Calculated properties

Sn_Ti-doped cubic SrTiO3 (Pm-3m) at 6.25% Ti-site occupancy (1.0×10^21 cm^-3), without spin-orbit coupling, periodic arrangement of neutral dopant atoms, undoped bulk r2SCAN cell dimensions | TASK on r²SCAN geometries (remark: not checked against measurements; forms that distort the whole host were lower) | CB group velocity divided by that of the pristine host, corrected for supercell folding and taken at the level one electron per impurity atom would reach: 1 | unfolded CB spectral weight at EF assuming 1 e⁻ per dopant: 68 % | fraction of conduction-band weight on tin at the level one electron per dopant would fill to: 0.0 % | host CB weight on the substitution site before doping (at EF for one electron per dopant): 6.0 %
heavily Sr-doped ZnO (P6₃mc) at a doping level of 5.9×10²⁰ cm⁻³ (1.39% of Zn replaced), without spin-orbit coupling, periodic arrangement of neutral dopant atoms, undoped bulk r2SCAN cell dimensions | LAK on r²SCAN geometries (remark: not checked against measurements) | CB group velocity divided by that of the pristine host, corrected for supercell folding and taken at the level one electron per impurity atom would reach: 1 | unfolded CB spectral weight at EF assuming 1 e⁻ per dopant: 97 % | fraction of conduction-band weight on strontium at the level one electron per dopant would fill to: 0.2 % | host CB weight on the substitution site before doping (at EF for one electron per dopant): 0.7 %
HfS2 (P-3m1) with 2.08% of the S sites occupied by Br (6.2×10²⁰ cm⁻³), layered bulk, neutral dopants in a periodic supercell, undoped r2SCAN+rVV10 lattice parameters, without SOC | r²SCAN on r²SCAN+rVV10 geometries (remark: not checked against measurements) | doped-to-undoped band velocity ratio at the Fermi surface, corrected for supercell band folding: 0.96 | spectral weight of the unfolded band at the Fermi surface: 87 % | contribution of bromine orbitals to the band on the Fermi surface (FS): 0.2 % | replaced-atom character of the undoped band at the Fermi surface: 0.4 %
Zn2SnO4 (P4122) with Al/(Al+Zn) = 3.12% (7.7×10²⁰ cm⁻³), ordered array of neutral impurities, 6 nearest-neighbor O, pure host's r2SCAN lattice, spin-orbit coupling neglected | TASK on r²SCAN geometries (remark: not checked against measurements) | doped-to-undoped band velocity ratio at the Fermi surface, corrected for supercell band folding: 0.99 | spectral weight of the unfolded band at the Fermi surface: 99 % | contribution of aluminum orbitals to the band on the Fermi surface (FS): 0.3 % | replaced-atom character of the undoped band at the Fermi surface: 0.5 %
In2O3:H (Ia-3, [H] = 4.8×10²⁰ cm⁻³, 1.04% of O sites), without spin-orbit coupling, periodic arrangement of neutral dopant atoms, undoped bulk r2SCAN cell dimensions | r²SCAN (remark: not checked against measurements) | doped-to-undoped band velocity ratio at the Fermi surface, corrected for supercell band folding: 0.95 | spectral weight of the unfolded band at the Fermi surface: 95 % | contribution of hydrogen orbitals to the band on the Fermi surface (FS): 0.5 % | replaced-atom character of the undoped band at the Fermi surface: 0.4 %
F-43m GaSb containing 5.5×10²⁰ cm⁻³ of Bi_Sb defects (3.12% of Sb sites), periodically repeated neutral impurity, at the pure host's r2SCAN+rVV10 lattice constants, SOC not included | r²SCAN (remark: not checked against measurements) | CB group velocity divided by that of the pristine host, corrected for supercell folding and taken at the level one electron per impurity atom would reach: 1.01 | unfolded CB spectral weight at EF assuming 1 e⁻ per dopant: 99 % | fraction of conduction-band weight on bismuth at the level one electron per dopant would fill to: 1.6 % | host CB weight on the substitution site before doping (at EF for one electron per dopant): 1.6 %
F-43m InSb containing 4.5×10²⁰ cm⁻³ of Cd_In defects (3.12% of In sites), periodically repeated neutral impurity, at the pure host's r2SCAN+rVV10 lattice constants, SOC not included | LAK on r²SCAN geometries (remark: not checked against measurements) | doped-to-undoped band velocity ratio at the Fermi surface, corrected for supercell band folding: 0.99 | spectral weight of the unfolded band at the Fermi surface: 96 % | contribution of cadmium orbitals to the band on the Fermi surface (FS): 1.6 % | replaced-atom character of the undoped band at the Fermi surface: 0.7 %
2H-MoTe2 (P63/mmc) with 6.25% of the Te atoms replaced by N (1.6×10²¹ cm⁻³), layered bulk, neutral dopants in a periodic supercell, undoped r2SCAN+rVV10 lattice parameters, without SOC | TASK on r²SCAN+rVV10 geometries (remark: not checked against measurements) | normalised unfolded VB group velocity vs. the undoped VB, at the one-hole-per-dopant Fermi level: 0.94 | Bloch character retained by the unfolded valence band at the energy to which one hole per dopant would empty it: 58 % | N share of the valence band at the Fermi level for one hole per dopant: 0.3 % | valence-band character on the replaced host atom in the undoped crystal at the one-hole-per-dopant Fermi level: 1.1 %
wz-CdS (P6_3mc) with Cl substituting on 6.25% of the S sites, 1.2×10²¹ cm⁻³, periodically repeated neutral impurity, at the pure host's r2SCAN+rVV10 lattice constants, SOC not included | LAK on r²SCAN geometries (remark: not checked against measurements) | doped-to-undoped band velocity ratio at the Fermi surface, corrected for supercell band folding: 0.99 | spectral weight of the unfolded band at the Fermi surface: 93 % | contribution of chlorine orbitals to the band on the Fermi surface (FS): 4.5 % | replaced-atom character of the undoped band at the Fermi surface: 3.3 %
wurtzite CdS (P63mc) with I on 2.78% of the S sites (5.5×10²⁰ cm⁻³), periodic array of neutral dopants, at the undoped r2SCAN+rVV10 lattice, no spin-orbit coupling | TASK on r²SCAN geometries (remark: not checked against measurements) | doped-to-undoped band velocity ratio at the Fermi surface, corrected for supercell band folding: 1 | spectral weight of the unfolded band at the Fermi surface: 98 % | contribution of iodine orbitals to the band on the Fermi surface (FS): 0.9 % | replaced-atom character of the undoped band at the Fermi surface: 1.3 %
N-doped 4H-SiC (P6₃mc, 0.781% of Si sites substituted, 3.8×10²⁰ cm⁻³), r2SCAN cell dimensions of the dopant-free crystal, periodic neutral dopants, k site 4-fold coordinated by C, local point group m, spin-orbit effects excluded | r²SCAN (remark: not checked against measurements; another form is close in energy, and other methods may prefer it) | CB group velocity divided by that of the pristine host, corrected for supercell folding and taken at the level one electron per impurity atom would reach: 0.95 | unfolded CB spectral weight at EF assuming 1 e⁻ per dopant: 86 % | fraction of conduction-band weight on nitrogen at the level one electron per dopant would fill to: 2.2 % | host CB weight on the substitution site before doping (at EF for one electron per dopant): 0.4 %
R3m-structured InGaZnO4 with 4.9×10²⁰ Sb atoms per cubic centimeter in place of 4% of its In atoms, gallium and zinc occupying different crystal layers, neutral dopant superlattice, r2SCAN cell parameters of the undoped host, SOC excluded | r²SCAN (remark: not checked against measurements) | CB group velocity divided by that of the pristine host, corrected for supercell folding and taken at the level one electron per impurity atom would reach: 0.95 | unfolded CB spectral weight at EF assuming 1 e⁻ per dopant: 81 % | fraction of conduction-band weight on antimony at the level one electron per dopant would fill to: 3.6 % | host CB weight on the substitution site before doping (at EF for one electron per dopant): 1.2 %
heavily Ge-doped InN (P6₃mc) at a doping level of 4.5×10²⁰ cm⁻³ (1.39% of In replaced), without spin-orbit coupling, periodic arrangement of neutral dopant atoms, undoped bulk r2SCAN cell dimensions | LAK on r²SCAN geometries (remark: not checked against measurements) | doped-to-undoped band velocity ratio at the Fermi surface, corrected for supercell band folding: 1 | spectral weight of the unfolded band at the Fermi surface: 98 % | contribution of germanium orbitals to the band on the Fermi surface (FS): 0.5 % | replaced-atom character of the undoped band at the Fermi surface: 0.6 %
F-43m GaSb with [Cd_Ga] = 1.1×10²¹ cm⁻³ (6.25% of Ga sites), periodically repeated neutral impurity, at the pure host's r2SCAN+rVV10 lattice constants, SOC not included | r²SCAN (remark: not checked against measurements) | doped-to-undoped band velocity ratio at the Fermi surface, corrected for supercell band folding: 0.98 | spectral weight of the unfolded band at the Fermi surface: 84 % | contribution of cadmium orbitals to the band on the Fermi surface (FS): 3.7 % | replaced-atom character of the undoped band at the Fermi surface: 1.5 %
GaSb (F-43m) with Te on 1.56% of the Sb sites (2.7×10²⁰ cm⁻³), periodic array of neutral dopants, at the undoped r2SCAN+rVV10 lattice, no spin-orbit coupling | LAK on r²SCAN geometries (remark: not checked against measurements) | doped-to-undoped band velocity ratio at the Fermi surface, corrected for supercell band folding: 0.97 | spectral weight of the unfolded band at the Fermi surface: 97 % | contribution of tellurium orbitals to the band on the Fermi surface (FS): 3.0 % | replaced-atom character of the undoped band at the Fermi surface: 0.8 %
F-43m ZnSe containing 3.4×10²⁰ cm⁻³ of Cl_Se defects (1.56% of Se sites), without spin-orbit coupling, periodic arrangement of neutral dopant atoms, undoped bulk r2SCAN cell dimensions | TASK on r²SCAN geometries (remark: not checked against measurements) | doped-to-undoped band velocity ratio at the Fermi surface, corrected for supercell band folding: 0.98 | spectral weight of the unfolded band at the Fermi surface: 94 % | contribution of chlorine orbitals to the band on the Fermi surface (FS): 1.5 % | replaced-atom character of the undoped band at the Fermi surface: 0.8 %
MgZnO2 (Pmc21) with Ce on 6.25% of the Zn sites (1.3×10²¹ cm⁻³), ordered alloy, periodic array of neutral dopants, at the undoped r2SCAN lattice, no spin-orbit coupling | r²SCAN (remark: not checked against measurements; dopant states pin the Fermi level, so the carrier count is an estimate) | CB group velocity divided by that of the pristine host, corrected for supercell folding and taken at the level one electron per impurity atom would reach: 0.92 | unfolded CB spectral weight at EF assuming 1 e⁻ per dopant: 85 % | fraction of conduction-band weight on cerium at the level one electron per dopant would fill to: 12 % | host CB weight on the substitution site before doping (at EF for one electron per dopant): 1.9 %
Ge-substituted 2H-MoTe2 (P63/mmc, 2.08% of Te replaced, N_Ge = 5.4×10²⁰ cm⁻³), layered bulk, neutral dopants in a periodic supercell, undoped r2SCAN+rVV10 lattice parameters, without SOC | TASK on r²SCAN+rVV10 geometries (remark: not checked against measurements) | normalised unfolded VB group velocity vs. the undoped VB, at the one-hole-per-dopant Fermi level: 0.68 | Bloch character retained by the unfolded valence band at the energy to which one hole per dopant would empty it: 69 % | Ge share of the valence band at the Fermi level for one hole per dopant: 0.8 % | valence-band character on the replaced host atom in the undoped crystal at the one-hole-per-dopant Fermi level: 0.6 %
F-43m AlAs with [C_As] = 1.4×10²¹ cm⁻³ (6.25% of As sites), without spin-orbit coupling, periodic arrangement of neutral dopant atoms, undoped bulk r2SCAN cell dimensions | HSE06 on r²SCAN geometries (remark: not checked against measurements) | doped-to-undoped band velocity ratio at the Fermi surface, corrected for supercell band folding: 1 | spectral weight of the unfolded band at the Fermi surface: 87 % | contribution of carbon orbitals to the band on the Fermi surface (FS): 1.4 % | replaced-atom character of the undoped band at the Fermi surface: 5.1 %
MgZnO2:Ge (Pmc2₁, No. 26) with Ge substituting for 3.12% of the Zn (6.6×10²⁰ cm⁻³), ordered alloy, charge-neutral dopants repeated periodically, cell at the pristine-host r2SCAN lattice, dopant site symmetry m (Cs), spin-orbit omitted | LAK on r²SCAN geometries (remark: not checked against measurements; another form is close in energy, and other methods may prefer it) | CB group velocity divided by that of the pristine host, corrected for supercell folding and taken at the level one electron per impurity atom would reach: 0.94 | unfolded CB spectral weight at EF assuming 1 e⁻ per dopant: 87 % | fraction of conduction-band weight on germanium at the level one electron per dopant would fill to: 2.2 % | host CB weight on the substitution site before doping (at EF for one electron per dopant): 1.0 %
V-doped InGaZnO4 (R3m, 11.1% of Ga sites substituted, 1.4×10²¹ cm⁻³), non-SOC calculation, crystal with distinct Ga and Zn layers, ordered array of charge-neutral dopants, local symmetry Cs, undoped lattice constants from r2SCAN | TASK on r²SCAN geometries (remark: not checked against measurements; another form is close in energy, and other methods may prefer it) | CB group velocity divided by that of the pristine host, corrected for supercell folding and taken at the level one electron per impurity atom would reach: 0.95 | unfolded CB spectral weight at EF assuming 1 e⁻ per dopant: 92 % | fraction of conduction-band weight on vanadium at the level one electron per dopant would fill to: 4.5 % | host CB weight on the substitution site before doping (at EF for one electron per dopant): 2.1 %
F-43m SiGe containing 7.3×10²⁰ cm⁻³ of Be_Ge defects (3.12% of Ge sites), long-range-ordered alloy, regularly spaced neutral dopants, constrained to the pristine r2SCAN cell, no SO coupling | HSE06 on r²SCAN geometries (remark: not checked against measurements) | doped-to-undoped band velocity ratio at the Fermi surface, corrected for supercell band folding: 1 | spectral weight of the unfolded band at the Fermi surface: 86 % | contribution of beryllium orbitals to the band on the Fermi surface (FS): 4.7 % | replaced-atom character of the undoped band at the Fermi surface: 1.9 %
cubic SrTiO3 (Pm-3m) with Y on 6.25% of the Sr sites (1.0×10²¹ cm⁻³), periodic array of neutral dopants, at the undoped r2SCAN lattice, no spin-orbit coupling | LAK on r²SCAN geometries (remark: not checked against measurements; forms that distort the whole host were lower) | doped-to-undoped band velocity ratio at the Fermi surface, corrected for supercell band folding: 0.98 | spectral weight of the unfolded band at the Fermi surface: 99 % | contribution of yttrium orbitals to the band on the Fermi surface (FS): 0.3 % | replaced-atom character of the undoped band at the Fermi surface: 0.1 %
Ge (Fd-3m) with V on 1.56% of the Ge sites (6.8×10²⁰ cm⁻³), periodic array of neutral dopants, at the undoped r2SCAN lattice, no spin-orbit coupling, conduction band edge taken at L | TASK on r²SCAN geometries (remark: not checked against measurements) | doped-to-undoped band velocity ratio at the Fermi surface, corrected for supercell band folding: 0.79 | spectral weight of the unfolded band at the Fermi surface: 77 % | contribution of vanadium orbitals to the band on the Fermi surface (FS): 12 % | replaced-atom character of the undoped band at the Fermi surface: 1.6 %
BP (F-43m) with Sn on 1.56% of the B sites (6.7×10²⁰ cm⁻³), periodic array of neutral dopants, at the undoped r2SCAN lattice, no spin-orbit coupling | TASK on r²SCAN geometries (remark: not checked against measurements) | doped-to-undoped band velocity ratio at the Fermi surface, corrected for supercell band folding: 1 | spectral weight of the unfolded band at the Fermi surface: 84 % | contribution of tin orbitals to the band on the Fermi surface (FS): 4.2 % | replaced-atom character of the undoped band at the Fermi surface: 0.6 %
BAs (F-43m) with Se on 6.25% of the As sites (2.3×10²¹ cm⁻³), periodic array of neutral dopants, at the undoped r2SCAN lattice, no spin-orbit coupling | r²SCAN (remark: not checked against measurements) | doped-to-undoped band velocity ratio at the Fermi surface, corrected for supercell band folding: 0.97 | spectral weight of the unfolded band at the Fermi surface: 89 % | contribution of selenium orbitals to the band on the Fermi surface (FS): 8.4 % | replaced-atom character of the undoped band at the Fermi surface: 3.4 %
Si-substituted AlN (P63mc, Al-site dopant fraction 2.78%, dopant concentration 1.3×10²¹ cm⁻³), periodic array of neutral dopants, undoped r2SCAN lattice, site symmetry m, no SOC | HSE06 on r²SCAN geometries (remark: not checked against measurements; another form is close in energy, and other methods may prefer it) | CB group velocity divided by that of the pristine host, corrected for supercell folding and taken at the level one electron per impurity atom would reach: 0.96 | unfolded CB spectral weight at EF assuming 1 e⁻ per dopant: 88 % | fraction of conduction-band weight on silicon at the level one electron per dopant would fill to: 5.5 % | host CB weight on the substitution site before doping (at EF for one electron per dopant): 1.8 %
BAs (F-43m) with Ge on 3.12% of the As sites (1.1×10²¹ cm⁻³), periodic array of neutral dopants, at the undoped r2SCAN lattice, no spin-orbit coupling | HSE06 on r²SCAN geometries (remark: not checked against measurements) | doped-to-undoped band velocity ratio at the Fermi surface, corrected for supercell band folding: 1 | spectral weight of the unfolded band at the Fermi surface: 94 % | contribution of germanium orbitals to the band on the Fermi surface (FS): 5.0 % | replaced-atom character of the undoped band at the Fermi surface: 1.7 %
heavily vanadium-doped ZnO (P63mc, 6.25% of the zinc replaced, 2.6×10²¹ dopant atoms/cm³), without spin-orbit coupling, periodic arrangement of neutral dopant atoms, undoped bulk r2SCAN cell dimensions | HSE06 on r²SCAN geometries (remark: not checked against measurements) | doped-to-undoped band velocity ratio at the Fermi surface, corrected for supercell band folding: 0.98 | spectral weight of the unfolded band at the Fermi surface: 91 % | contribution of vanadium orbitals to the band on the Fermi surface (FS): 7.1 % | replaced-atom character of the undoped band at the Fermi surface: 2.7 %
B-doped InGaZnO4 (R3m, 25% of Zn sites substituted, 3.1×10²¹ cm⁻³), non-SOC calculation, crystal with distinct Ga and Zn layers, ordered array of charge-neutral dopants, local symmetry Cs, undoped lattice constants from r2SCAN | LAK on r²SCAN geometries (remark: not checked against measurements; the host is distorted throughout the cell; another form is close in energy, and other methods may prefer it) | doped-to-undoped band velocity ratio at the Fermi surface, corrected for supercell band folding: 0.95 | spectral weight of the unfolded band at the Fermi surface: 86 % | contribution of boron orbitals to the band on the Fermi surface (FS): 0.6 % | replaced-atom character of the undoped band at the Fermi surface: 2.0 %
heavily S-doped InN (P6₃mc) at a doping level of 8.9×10²⁰ cm⁻³ (2.78% of N replaced), without spin-orbit coupling, periodic arrangement of neutral dopant atoms, undoped bulk r2SCAN cell dimensions | r²SCAN (remark: not checked against measurements) | doped-to-undoped band velocity ratio at the Fermi surface, corrected for supercell band folding: 1 | spectral weight of the unfolded band at the Fermi surface: 98 % | contribution of sulfur orbitals to the band on the Fermi surface (FS): 1.0 % | replaced-atom character of the undoped band at the Fermi surface: 1.7 %
InSb (F-43m) with C on 6.25% of the Sb sites (9.0×10²⁰ cm⁻³), periodic array of neutral dopants, at the undoped r2SCAN+rVV10 lattice, no spin-orbit coupling | TASK on r²SCAN geometries (remark: not checked against measurements) | doped-to-undoped band velocity ratio at the Fermi surface, corrected for supercell band folding: 0.94 | spectral weight of the unfolded band at the Fermi surface: 88 % | contribution of carbon orbitals to the band on the Fermi surface (FS): 1.4 % | replaced-atom character of the undoped band at the Fermi surface: 4.9 %